When ZrTaSiN in R3m is calculated with PET-OMat-S (machine-learned potential) (remark: doubtful: it relaxed to a cell whose proportions differ from the given one's by over 8%), the ΔH_f is -0.79 eV atom⁻¹.
When monoclinic F2 N2 Sn1 V1 in No. 6 is calculated with r2SCAN meta-GGA (remark: doubtful: it includes the strain energy of another functional's geometry), the ΔH_f is -1.38 eV atom⁻¹.
When NbVCo3Cu3 in P-4m2 is calculated with SevenNet-l3i5 (machine-learned potential), the ΔH_f is 0.03 eV atom⁻¹.
When Ga2TeSe in P-6m2 is calculated with DFT-LDA (remark: doubtful: it includes the strain energy of another functional's geometry), the ΔH_f is -0.38 eV atom⁻¹.
When hexagonal ordered ScIn0.5Ga0.5O3 in No. 187 is calculated with RPBE (remark: doubtful: it includes the strain energy of another functional's geometry), the ΔH_f is -2.35 eV atom⁻¹.
When ScS (Fm-3m) is measured, the formation enthalpy is -413 kJ/mol (NaCl type, 298 K). We ran WC on rock-salt scandium monosulfide in No. 225 and found that its ΔH_f is -2.02 eV atom⁻¹.
When orthorhombic Au1 Co1 La1 Ta1 in No. 38 is calculated with DFT-LDA (remark: doubtful: it includes the strain energy of another functional's geometry), the ΔH_f is -0.02 eV atom⁻¹.
When rhombohedral Al4 As7 Ga3 in No. 160 (ordered R3m structure with 14% unlike-atom pairs) is calculated with r2SCAN meta-GGA (remark: doubtful: it includes the strain energy of another functional's geometry), the ΔH_f is -0.55 eV atom⁻¹.
When LaPd5 in P6/mmm is calculated with r2SCAN meta-GGA (remark: doubtful: it includes the strain energy of another functional's geometry), the ΔH_f is -0.60 eV atom⁻¹.
We ran PET-OMat-S (machine-learned potential) on hexagonal ordered Ta0.5Nb0.5Co2 in No. 187 and found that its ΔH_f is -0.18 eV atom⁻¹.
When trigonal C1 Cr2 Hf4 N1 in No. 164 is calculated with PET-OMat-S (machine-learned potential), the ΔH_f is -0.46 eV atom⁻¹.
We ran GGA-PBEsol on NbWCN in P3m1 and found that its ΔH_f is -0.52 eV atom⁻¹.